* layered hexagonal (held flat) GaN with Y on 33.3% of the cation sites, clamped to the wurtzite phase's (0001) plane at 0% biaxial strain, one quasi-random Ga32Y16N48 cell: r²SCAN+rVV10 volume per cation site 25.90 Å³, c/a ratio 1.525, mean in-plane stress (positive if tensile) -12.3 GPa
* AlN (wurtzite), Ga content 66.7% of cation sites, stress-free, Ga32Al16N48 SQS supercell, one configuration: r²SCAN+rVV10 volume per cation site 21.99 Å³, c/a ratio 1.623, mean internal parameter u 0.3778
* Al0.67Sc0.33N (wurtzite), Gd content 12.5% of cation sites, zero stress, single Al26Sc16Gd6N48 SQS, lowest-energy unconstrained switching path found, 48 f.u. reversed: r²SCAN+rVV10 (remark: 4f levels left out) volume per cation site (at the transition state) 24.77 Å³, c/a ratio (at the transition state) 1.446, theoretical band gap (at the transition state) 2.6 eV
* Ti-alloyed polar Pca2₁ HfO2 with Ti on 9.38% of cation sites, stress-free, Hf29Ti3O64 SQS supercell, one configuration: r²SCAN+rVV10 volume per cation site 32.74 Å³, mean polar displacement of the anions from their fluorite sites 0.276 Å
* Al0.75Sc0.25N (wurtzite), B content 8.33% of cation sites, (0001) layer under equibiaxial strain of -1%, one Al32Sc12B4N48 special quasi-random cell, domain-wall-free polarity inversion through the h-BN-like layered structure: r²SCAN+rVV10 volume per cation site (at the transition state) 20.07 Å³, c/a ratio (at the transition state) 1.450, theoretical band gap (at the transition state) 2.2 eV
* polar orthorhombic (space group No. 29) ZrO2 with Al on 6.25% of cation sites, compensating V_O on 1.56% and uncompensated V_O on 1.56% of O sites, cell relaxed to zero stress, single Zr30Al2O62 SQS, all units switched together through Pbcm, oxygen penetrating the cation planes: r²SCAN+rVV10 volume per cation site (at the transition state) 32.66 Å³, theoretical band gap (at the transition state) 1.3 eV
* tetragonal P42/nmc phase of ZrO2 with Nb substituting on 12.5% of the cation sublattice, charge-balanced by vacancies on 3.12% of the cation sites, stress-free, Zr27Nb4O64 SQS supercell, one configuration: r²SCAN+rVV10 volume per cation site 33.55 Å³
* Gd-doped polar orthorhombic Hf0.5Zr0.5O2 (Pca2₁) with Gd on 6.25% of cation sites and charge-compensating vacancies on 1.56% of O sites, (001) film, equibiaxial strain +3%, one SQS realization, cell contents Hf15Zr15Gd2O63: r²SCAN+rVV10 volume per cation site 35.42 Å³, mean polar displacement of the anions from their fluorite sites 0.232 Å, mean in-plane stress (positive if tensile) 10.7 GPa
* Y-substituted Zn0.67Mg0.33O in the rocksalt structure (cation-site occupancy: 4.17% Y, 2.08% compensating vacancies), stress-free, Zn29Mg16Y2O48 SQS supercell, one configuration: r²SCAN+rVV10 volume per cation site 19.40 Å³
* Ba-doped polar orthorhombic HfO2 (Pca2₁) with Ba on 3.12% of cation sites and charge-compensating vacancies on 1.56% of O sites, coherent with the (001) plane of the polar phase at +2% biaxial strain, in its own most stable orientation, one SQS supercell (Hf31BaO63): r²SCAN+rVV10 volume per cation site 34.07 Å³, mean in-plane stress (positive if tensile) 5.3 GPa
* Al-doped polar orthorhombic ZrO2 (Pca2₁) with Al on 6.25% of cation sites and charge-compensating vacancies on 1.56% of O sites, (001) film, -3% biaxial strain, Zr30Al2O63 SQS cell, homogeneous polarization switching via Pbcm with O crossing the cation planes: r²SCAN+rVV10 volume per cation site (at the transition state) 32.13 Å³, theoretical band gap (at the transition state) 3.8 eV
* polar orthorhombic (Pca21) HfO2 with Ca on 3.12% of the cation sites and compensating vacancies on 1.56% of the O sites, (001) film at -1% biaxial strain, one quasi-random Hf31CaO63 cell, uniform polarization reversal through the tetragonal structure: r²SCAN+rVV10 volume per cation site (at the transition state) 32.81 Å³, theoretical band gap (at the transition state) 4.6 eV